First-principles data

| Compound | Space group | Method | Incompressibility [GPa] |
|---|---|---|---|
| Ca2Pt3Zn4In | P-4m2 | r2SCAN | 94 |
| Zn3MgY2 | #164 | r2SCAN | 64 |
| Nb2AsP | #44 | r2SCAN | 183 |
| C8H12N2O4S2Zn | P21 | r2SCAN+rVV10 | 20 |
| GaZnSc3 | #63 | r2SCAN | 76 |
| Ag13Mg3 | #99 | r2SCAN | 92 |
| Mg2SrBaSi2 | #99 | r2SCAN | 40 |
| ZnSrAs2O7 | #14 | r2SCAN | 62 |
| SmCsGeSe4 | #19 | r2SCAN+rVV10 | 23 |
| Ga2Ni7Y3 | #166 | r2SCAN | 134 |
| CuPt3Mn | #63 | r2SCAN | 208 |
| Ba4Rh2In3 | C2/m | r2SCAN | 29 |
| Sc2Se3 | #70 | r2SCAN | 52 |
| ThIr | Cmcm | r2SCAN | 139 |
| Y3CTe | #63 | r2SCAN | 74 |
| InNiCoMn | #216 | r2SCAN | 145 |